Calculated properties

S incorporated on the O sublattice (S_O) in monoclinic HfO₂ (P2₁/c) (charge +1, spin 1/2, on the O site with 3 Hf at a mean 2.08 Å, about C1 symmetry, nucleus: O with 3 Hf at 2.07 to 2.14 Å, 2.58 Å from the atom with the most spin) was studied in r²SCAN on HSE06 geometries (remark: this charge is never the stable one; in a test radical the isotropic part was over 25% off the all-electron value), where its ¹⁷O isotropic hyperfine coupling constant equals -6.77 MHz and its ¹⁷O dipolar hyperfine coupling T (A∥ = a_iso + 2T) equals -5.07 MHz.

A complex of a Cu interstitial defect and B incorporated on the Si sublattice (Cuᵢ–B_Si) in low quartz (SiO₂) (charge -1, spin 1/2, about C2 symmetry, nucleus: O with 1 B at 1.51 Å, 1 Si at 1.61 Å and 1 Cu at 2.07 Å, 2.07 Å from the atom with the most spin, mean of 2 alike) was studied in PBEsol on HSE06 geometries (remark: this charge is never the stable one), where its ¹⁷O isotropic hyperfine coupling constant equals -16.7 MHz, its ¹⁷O dipolar hyperfine coupling T (A∥ = a_iso + 2T) equals -2.75 MHz, its ¹⁷O NQCC equals -5.35 MHz and its Voronoi spin population of the atom equals 0.019 electrons.